Computed values

DFT-r2SCAN gives Cu5NiGa2S8 (No. 111) a contrast of the reflectance between polarisations at 555 nm of 4 points.